{"compound": "CeAuSn", "space_group": "P63mc", "method": "DFT-r2SCAN", "⟨q_Bader⟩(Ce) [e]": 1.51, "⟨q_Bader⟩(Au) [e]": -1.22, "⟨q_Bader⟩(Sn) [e]": -0.29}
{"compound": "V-Ru-Rh compound VRuRh6", "space_group": "P4/mmm, tetragonal", "method": "DFT-r2SCAN", "⟨q_Bader⟩(V) [e]": 1.28, "⟨q_Bader⟩(Ru) [e]": 0.26, "⟨q_Bader⟩(Rh) [e]": -0.26}
{"compound": "Cs12NbIn6As9", "space_group": "P-1", "method": "r2SCAN+rVV10", "⟨q_Bader⟩(Cs) [e]": 0.70, "⟨q_Bader⟩(Nb) [e]": 1.25, "⟨q_Bader⟩(In) [e]": 0.27, "⟨q_Bader⟩(As) [e]": -1.25}
{"compound": "Zr-V-Ni compound Zr2V3Ni", "space_group": "R-3m, rhombohedral", "method": "DFT-r2SCAN", "⟨q_Bader⟩(Zr) [e]": 1.17, "⟨q_Bader⟩(V) [e]": -0.22, "⟨q_Bader⟩(Ni) [e]": -1.66}
{"compound": "calcium gallium iodide CaGaI3", "space_group": "C2/m, monoclinic", "method": "r2SCAN+rVV10", "⟨q_Bader⟩(Ca) [e]": 1.51, "⟨q_Bader⟩(Ga) [e]": 0.58, "⟨q_Bader⟩(I) [e]": -0.70}
{"compound": "palladium germanide Pd3Ge", "space_group": "I4/mcm, tetragonal", "method": "DFT-r2SCAN", "⟨q_Bader⟩(Pd) [e]": -0.19, "⟨q_Bader⟩(Ge) [e]": 0.56}
{"compound": "CmTaO4", "space_group": "P2/c, monoclinic", "method": "DFT-r2SCAN", "mean net atomic charge of curium from Bader analysis [e]": 2.20, "⟨q_Bader⟩(Ta) [e]": 2.96, "⟨q_Bader⟩(O) [e]": -1.29}
{"compound": "Cs5Pt2At", "space_group": "I4/mcm, tetragonal", "method": "DFT-r2SCAN", "⟨q_Bader⟩(Cs) [e]": 0.70, "⟨q_Bader⟩(Pt) [e]": -1.33, "⟨q_Bader⟩(At) [e]": -0.81}
{"compound": "barium palladium selenide BaPdSe2", "space_group": "Cmcm, orthorhombic", "method": "r2SCAN+rVV10", "⟨q_Bader⟩(Ba) [e]": 1.47, "⟨q_Bader⟩(Pd) [e]": 0.14, "⟨q_Bader⟩(Se) [e]": -0.80}
{"compound": "UO2(SeO3)", "space_group": "P21/m, monoclinic", "method": "r2SCAN+rVV10", "⟨q_Bader⟩(U) [e]": 3.09, "⟨q_Bader⟩(Se) [e]": 2.16, "⟨q_Bader⟩(O) [e]": -1.05}
{"compound": "C3H4CuN3S", "space_group": "P21/c, monoclinic", "method": "r2SCAN+rVV10", "⟨q_Bader⟩(Cu) [e]": 0.64, "⟨q_Bader⟩(C) [e]": 0.74, "⟨q_Bader⟩(N) [e]": -0.98, "⟨q_Bader⟩(H) [e]": 0.08, "⟨q_Bader⟩(S) [e]": -0.23}
{"compound": "Ca3Pd2Cu7", "space_group": "R-3m", "method": "DFT-r2SCAN", "⟨q_Bader⟩(Ca) [e]": 1.33, "⟨q_Bader⟩(Pd) [e]": -0.61, "⟨q_Bader⟩(Cu) [e]": -0.40}